DFT results

1. (100)-oriented TiCu4Te4 surface (P-43m, #215): r²SCAN (remark: may be polar) surface energy 0.92 J/m2